* InGaZnO₄ glass, reaction In-O + H2 → In-H + H-O of one molecule with one In-O bond, at one 2.19 Å bond picked as typical, with the attacked In bonded to 6 O, and the leaving O to 4 In at angles of 108°, 112° and 139° to the bond, with the molecule beside it, before it reacts: r²SCAN+rVV10 (remark: a learned potential made the glass) Bader charge of the attacked In 1.94 e, Bader charge of the leaving O -1.27 e, Bader charge of the molecule's attacking H 0.05 e, Bader charge of the transferred H -0.09 e